Computed values

According to DD-r2SCAN, an Os-for-Al substitution in wurtzite aluminum nitride (total magnetic moment 0 μB for q = +1 and 1 μB for q = 0) (remark: such values missed their lab check) has a vertical optical emission energy, conduction band to defect, charge +1 before capture of 2.23 eV, a vertical electron photoionization energy of the defect in charge state 0 of 3.86 eV, an Eem for hole capture at q = 0 (vertical, if radiative) of 2.79 eV and a vertical hole photoionization energy of the defect in charge state +1 of 4.42 eV.
According to DD-r2SCAN, a Pd-for-Zr substitution in m-zirconium dioxide (total magnetic moment 0 μB for q = 0 and 1 μB for q = -1) (remark: the host also self-traps holes; such values missed their lab check) has an Eem for hole capture at q = -1 (vertical, if radiative) of 1.32 eV and a vertical hole photoionization energy of the defect in charge state 0 of 3.81 eV.
According to DD-r2SCAN, an Al-for-Sn substitution in rutile stannic oxide (total magnetic moment 1 μB for q = 0 and 0 μB for q = -1) (remark: such values missed their lab check) has a vertical optical emission energy, conduction band to defect, charge 0 before capture of 1.18 eV, a vertical electron photoionization energy of the defect in charge state -1 of 3.64 eV, an Eem for hole capture at q = -1 (vertical, if radiative) of 0.35 eV and a vertical hole photoionization energy of the defect in charge state 0 of 2.81 eV.
At the r²SCAN level, Pt on Zn's site in wurtzite ZnO [P63mc] (net spin 2 μB at charge +2 and 1 μB at charge +1) (remark: the spin is unsure; such energies were too low in their lab check) shows a vertical optical emission energy, conduction band to defect, charge +2 before capture of 0.48 eV and a vertical hole photoionization energy of the defect in charge state +2 of 0.78 eV.
According to r²SCAN, a Ti-for-Hf substitution in hafnon (hafnium orthosilicate) (total magnetic moment 0 μB for q = 0 and 1 μB for q = -1) (remark: such energies were too low in their lab check) has a vertical optical emission energy, conduction band to defect, charge 0 before capture of 1.72 eV, a vertical electron photoionization energy of the defect in charge state -1 of 3.45 eV, an Eem for hole capture at q = -1 (vertical, if radiative) of 2.54 eV and a vertical hole photoionization energy of the defect in charge state 0 of 4.27 eV.
According to r²SCAN, Si on Ga's site next to a vacancy of Ga in InGaZnO4 [P2/m] (with its cations ordered, net spin 1 μB at charge -1 and 0 μB at charge -2, in a metastable form at charge -1) (remark: one charge is never the lowest (negative U); such energies were too low in their lab check) has a vertical optical emission energy, conduction band to defect, charge -1 before capture of 0.53 eV, a vertical electron photoionization energy of the defect in charge state -2 of 1.47 eV, an Eem for hole capture at q = -2 (vertical, if radiative) of 0.32 eV and a vertical hole photoionization energy of the defect in charge state -1 of 1.26 eV.
At the HSE06 level, a defect pair of a S-for-O substitution and a Zr-for-Si substitution in alpha-quartz silicon dioxide [P3₂21, no. 154] (spin-polarized, total moment 1 μB at charge state +3 and 0 μB at charge state +2, not the lowest-energy structure but a metastable one at charge state +3) (remark: it has rearranged away from the named sites; an unsure charge correction; such energies were too low in their lab check) shows a vertical optical emission energy, conduction band to defect, charge +3 before capture of 6.31 eV and a vertical hole photoionization energy of the defect in charge state +3 of 1.51 eV.
According to HISS, a vacancy of Ga next to interstitial H in β-Ga2O3 [C2/m] (on the Ga site with 4 O neighbours at a mean 1.84 Å, net spin 1 μB at charge -1 and 0 μB at charge -2, in a metastable form at charge -1) (remark: the host also self-traps holes; such values missed their lab check) has an Eem for hole capture at q = -2 (vertical, if radiative) of 0.72 eV and a vertical hole photoionization energy of the defect in charge state -1 of 3.69 eV.
According to HSE06, a N-for-O substitution in hexagonal lanthana [P3̄m1, no. 164] (spin-polarized, total moment 1 μB at charge state +6 and 0 μB at charge state +5, not the lowest-energy structure but a metastable one at charge state +5) (remark: it has rearranged away from the named sites; one charge is never the lowest (negative U); an unsure charge correction; such energies were too low in their lab check) has a vertical optical emission energy, conduction band to defect, charge +6 before capture of 2.85 eV.
According to r²SCAN, a Ca-site vacancy in fluorite calcium fluoride (total magnetic moment 1 μB for q = +1 and 0 μB for q = 0) (remark: a lower electronic state was found; such energies were too low in their lab check) has a vertical optical emission energy, conduction band to defect, charge +1 before capture of 4.92 eV and a vertical hole photoionization energy of the defect in charge state +1 of 3.11 eV.
At the HSE06 level, interstitial H in h-BN [P63/mmc] (net spin 0 μB at charge +1 and 1 μB at charge 0) (remark: one charge is never the lowest (negative U); such energies were too low in their lab check) shows a vertical optical emission energy, conduction band to defect, charge +1 before capture of 0.64 eV, a vertical electron photoionization energy of the defect in charge state 0 of 5.08 eV, an Eem for hole capture at q = 0 (vertical, if radiative) of 0.47 eV and a vertical hole photoionization energy of the defect in charge state +1 of 4.90 eV.
At the DD-r2SCAN level, a N interstitial defect in sapphire (aluminum oxide) (total magnetic moment 2 μB for q = +1 and 1 μB for q = 0) (remark: the same atoms are lower as another defect; such values missed their lab check) shows a vertical optical emission energy, conduction band to defect, charge +1 before capture of 4.30 eV, a vertical electron photoionization energy of the defect in charge state 0 of 8.34 eV, an Eem for hole capture at q = 0 (vertical, if radiative) of 1.81 eV and a vertical hole photoionization energy of the defect in charge state +1 of 5.85 eV.
According to DD-r2SCAN, a defect pair of a Ga-for-Si substitution and a Ge-site vacancy in zinc-blende SiGe [F4̄3m, no. 216] (atomically ordered alloy, net magnetization 1 μB/cell (q = 0), 2 μB/cell (q = -1)) (remark: the same atoms are lower as another defect; the spin is unsure; such values missed their lab check) has a vertical optical emission energy, conduction band to defect, charge 0 before capture of 0.54 eV, a vertical electron photoionization energy of the defect in charge state -1 of 0.81 eV, an Eem for hole capture at q = -1 (vertical, if radiative) of 0.29 eV and a vertical hole photoionization energy of the defect in charge state 0 of 0.56 eV.
At the HSE06 level, a defect pair of antisite C on the Si sublattice and a Si-site vacancy in 4H-silicon carbide (h and k Si sites, moment 2 μB for q = 0 and 3 μB for q = -1, metastable structure for q = 0) (remark: may be a broken-symmetry spin state; the spin is unsure; such energies were too low in their lab check) shows a vertical optical emission energy, conduction band to defect, charge 0 before capture of 1.60 eV, a vertical electron photoionization energy of the defect in charge state -1 of 2.07 eV, an Eem for hole capture at q = -1 (vertical, if radiative) of 1.07 eV and a vertical hole photoionization energy of the defect in charge state 0 of 1.54 eV.
At the HISS level, an Al-for-Hf substitution in hafnia (HfO₂) [Pca2₁, no. 29] (total magnetic moment 2 μB for q = +1 and 1 μB for q = 0) (remark: the same atoms are lower as another defect; such values missed their lab check) shows a vertical optical emission energy, conduction band to defect, charge +1 before capture of 4.47 eV and a vertical hole photoionization energy of the defect in charge state +1 of 2.50 eV.
According to r²SCAN, Te on O's site in bixbyite In2O3 [Ia-3] (net spin 1 μB at charge +1 and 0 μB at charge 0) (remark: one charge is never the lowest (negative U); the host also self-traps holes; such energies were too low in their lab check) has an Eem for hole capture at q = 0 (vertical, if radiative) of 0.60 eV.
At the r²SCAN level, a Co-for-Ga substitution in zinc-blende gallium(III) phosphide [F4̄3m, no. 216] (total magnetic moment 2 μB for q = 0 and 3 μB for q = -1) (remark: depends on the cell's size; such energies were too low in their lab check) shows a vertical optical emission energy, conduction band to defect, charge 0 before capture of 1.57 eV, a vertical electron photoionization energy of the defect in charge state -1 of 1.71 eV, an Eem for hole capture at q = -1 (vertical, if radiative) of 0.14 eV and a vertical hole photoionization energy of the defect in charge state 0 of 0.28 eV.
According to r²SCAN, a defect pair of As on a lattice site and As on a lattice site in diamond cubic silicon [Fd3̄m, no. 227] (total magnetic moment 0 μB for q = +2 and 1 μB for q = +1) (remark: the pair isn't bound at some charges; such energies were too low in their lab check) has a vertical optical emission energy, conduction band to defect, charge +2 before capture of 0.38 eV, a vertical electron photoionization energy of the defect in charge state +1 of 0.71 eV, an Eem for hole capture at q = +1 (vertical, if radiative) of 0.07 eV and a vertical hole photoionization energy of the defect in charge state +2 of 0.39 eV.
At the HSE06 level, Cd on a lattice site in diamond (carbon) (total magnetic moment 3 μB for q = +1 and 2 μB for q = 0) (remark: such energies were too low in their lab check) shows a vertical optical emission energy, conduction band to defect, charge +1 before capture of 3.57 eV, a vertical electron photoionization energy of the defect in charge state 0 of 3.83 eV, an Eem for hole capture at q = 0 (vertical, if radiative) of 1.47 eV and a vertical hole photoionization energy of the defect in charge state +1 of 1.73 eV.
At the r²SCAN level, a Tc-for-Ti substitution in rutile (titania) (total magnetic moment 1 μB for q = +2 and 2 μB for q = +1) (remark: depends on the cell's size; the host also self-traps holes; such energies were too low in their lab check) shows an Eem for hole capture at q = +1 (vertical, if radiative) of 0.21 eV and a vertical hole photoionization energy of the defect in charge state +2 of 1.66 eV.
At the HISS level, a defect pair of a Zn-for-Ga substitution and a Ga-site vacancy in alpha-gallium(III) nitride (total magnetic moment 3 μB for q = -1 and 2 μB for q = -2) (remark: the spin is unsure; the pair isn't bound at some charges; such values missed their lab check) shows a vertical optical emission energy, conduction band to defect, charge -1 before capture of 1.24 eV, a vertical electron photoionization energy of the defect in charge state -2 of 2.64 eV, an Eem for hole capture at q = -2 (vertical, if radiative) of 1.42 eV and a vertical hole photoionization energy of the defect in charge state -1 of 2.82 eV.
According to HISS, Y on Zr's site next to interstitial H in HfZrO4 [Pc] (net spin 1 μB at charge +1 and 0 μB at charge 0, in a metastable form at charge 0) (remark: the same atoms are lower as another defect; such values missed their lab check) has a vertical optical emission energy, conduction band to defect, charge +1 before capture of 4.05 eV.
According to HISS, a Ti-for-Zn substitution in cubic zinc sulphide (total magnetic moment 1 μB for q = +1 and 2 μB for q = 0) (remark: such values missed their lab check) has a vertical optical emission energy, conduction band to defect, charge +1 before capture of 1.54 eV, a vertical electron photoionization energy of the defect in charge state 0 of 2.43 eV, an Eem for hole capture at q = 0 (vertical, if radiative) of 1.49 eV and a vertical hole photoionization energy of the defect in charge state +1 of 2.38 eV.
According to r²SCAN, a Mg-for-Ge substitution in alpha-quartz germania (total magnetic moment 1 μB for q = +1 and 0 μB for q = 0) (remark: it has rearranged away from the named sites; the same atoms are lower as another defect; such energies were too low in their lab check) has a vertical optical emission energy, conduction band to defect, charge +1 before capture of 2.57 eV, a vertical electron photoionization energy of the defect in charge state 0 of 4.14 eV, an Eem for hole capture at q = 0 (vertical, if radiative) of 0.07 eV and a vertical hole photoionization energy of the defect in charge state +1 of 1.65 eV.